DFT results

At the r²SCAN level, cementite-type Cr3C shows a resistivity–mean free path product along the worst axis of 20.6 ×10⁻¹⁶ Ω m² and a transport spin polarisation of 2 %. At the r²SCAN level, ordered SrAu2In1.5Al0.5 (P-4m2, No. 115) shows a resistivity–mean free path product along the worst axis of 35.3 ×10⁻¹⁶ Ω m². At the r²SCAN level, Ca2Cu3Si2 (C2/m) shows a resistivity–mean free path product along the worst axis of 26.8 ×10⁻¹⁶ Ω m². At the r²SCAN level, Mn2RuRh9 (P4/mmm, No. 123) shows a resistivity–mean free path product along the worst axis of 14.8 ×10⁻¹⁶ Ω m². According to r²SCAN, Pr5NiPb3 (P6_3/mcm, No. 193) has a resistivity–mean free path product along the worst axis of 58.5 ×10⁻¹⁶ Ω m² and a transport spin polarisation of 45 %. According to r²SCAN, Co3Ni4Pt2 (C2/m, No. 12) has a resistivity–mean free path product along the worst axis of 10.2 ×10⁻¹⁶ Ω m² and a transport spin polarisation of 58 %. At the r2SCAN+rVV10 level, Bi2InTe4 (R-3m, No. 166) shows a resistivity–mean free path product along the worst axis of 40.6 ×10⁻¹⁶ Ω m². At the r²SCAN level, Ba2CaZn (P4/mmm, No. 123) shows a resistivity–mean free path product along the worst axis of 24.6 ×10⁻¹⁶ Ω m² and a transport spin polarisation of -5 %.